DFT results

Compound & Case & Method & Remark & Result \\
\hline
O interstitial in amorphous In-Ga-O (In:Ga = 1:5) & where, in charge state 0, a peroxide bond joins an O with 2.00 and 2.09 Å bonds to Ga and an O with 1.87 and 1.99 Å bonds to Ga, EF at the conduction band bottom, referenced to half the energy of O2 & HISS & a learned potential made the glass; not checked against measurements, and a related check on crystals missed; a single hole may be bound too weakly; one site in one model & E^f (q = -1) 0.04 eV \\
F_i in a-In-Ga-Zn-O (In:Ga:Zn = 3:1:1) & site where it relaxes to a fluoride ion in the -1 charge state, d(F–In) = 2.17, 2.29, 2.35 Å, EF = EC, μ_F = ½E(F2) & r2SCAN & a learned potential made the glass; not checked against measurements; one site in one model & E^f (q = -1) -3.09 eV \\
Ru(dmbd) adsorbed on Al/Ru-terminated RuAl(110) & dmbd: 2,3-dimethylbutadiene & r2SCAN+rVV10//rev-vdW-DF2 & the same calculation in rev-vdW-DF2 missed its lab check; the slab's lower magnetic state isn't used & E_f [reference phases: Ru(s), CH4(g), H2(g)] 5.41 eV \\
O interstitial (O_i) near the interface, o-HfO2(100) on a-SiO2 & 4.8 Å into the amorphous SiO2 from interface 1, bonded to 2 Si at charge 0, bonded to 2 Si at charge -2, Fermi level at the VBM of orthorhombic HfO2, against O2 molecules & HSE06 & one site in one model; the defect moves or rebonds away from this site; its depth differs with its charge; not checked against measurements & defect formation energy E_f for q = -1 5.08 eV; defect formation energy E_f for q = -2 7.62 eV \\
CH2CH2OH(ads) on C6H6-precovered Mo(110) with a C6H6 areal density of 1.7 × 10^14 cm⁻² & A = 1.75 nm² & r2SCAN+rVV10//rev-vdW-DF2 & the same calculation in rev-vdW-DF2 missed its lab check on clean surfaces & energy of formation from CH4(g), H2O(g) and H2(g) 1.20 eV \\
interstitial O near the SiO2/Si0.75Ge0.25(001) interface, with the Si0.75Ge0.25 strained to Si & 3.7 Å into the amorphous SiO2 from interface 2, bonded to 1 O + 1 Si at charge 0, bonded to 2 Si at charge -2, Fermi level at the VBM of Si0.75Ge0.25, against O2 molecules & HSE06 & one site in one model; the defect moves or rebonds away from this site; not checked against measurements & defect formation energy E_f for q = -2 1.96 eV \\
Co(CH3CH(CH3)NCHCNCH(CH3)CH3) adsorbed on Co/Si-terminated CoSi2(110) & - & rev-vdW-DF2 & this method missed its lab check & E_f (vs. Co(s), CH4(g), NH3(g), H2(g)) 5.23 eV \\
HCOO adsorbed on Rh(111) already carrying 9.9 F adatoms per square nanometre & A = 1.01 nm² & optB88-vdW//rev-vdW-DF2 & the same calculation in rev-vdW-DF2 missed its lab check on clean surfaces & energy of formation from H2O(g), CH4(g) and H2(g) 1.20 eV; adsorption energy difference from the bare surface (positive if weaker) 0.21 eV \\
CHCHC(C)CHCH/HfSi(210) (Si termination, lattice parameters b < c < a) & - & rev-vdW-DF2 & this method missed its lab check & reaction energy of formation from gaseous CH4 and gaseous H2 6.98 eV \\
vanadium in place of silicon close to where SiO2 meets the polar surfaces of the 4H polytype of SiC & 1.3 Å into the 4H-SiC from interface 2, the C face, (000-1), of 4H-SiC against SiO2, at a site bonded to 4 C, Fermi level at the VBM of 4H-SiC, against bcc V and Si & HISS & one site in one model; includes a wider rearrangement of the stack; not converged with the cell's size; a hybrid's energy for a metal is a doubtful reference; not checked against measurements & defect formation energy E_f for q = -2 7.91 eV; defect formation energy E_f for q = -3 11.41 eV \\
interstitial H near the interface of amorphous Al2O3 on amorphous Si3N4 & 2.4 Å into the amorphous Si3N4 from interface 2, bonded to 1 N at charge +1, bonded to 1 Si at charge -1, Fermi level at the VBM of amorphous Si3N4, against H2 molecules & HISS & one site in one model; its depth differs with its charge; not checked against measurements & defect formation energy E_f for q = +1 -3.74 eV \\
interstitial C near the interface of amorphous Al2O3 on amorphous InGaZn4O7 & 3.5 Å into the amorphous InGaZn4O7 from interface 2, bonded to 3 O at charge +4, bonded to 1 In + 2 O at charge +2, Fermi level at the VBM of amorphous InGaZn4O7, against graphite & r2SCAN & one site in one model; includes a wider rearrangement of the stack; not converged with the cell's size; not checked against measurements & defect formation energy E_f for q = +4 -2.58 eV \\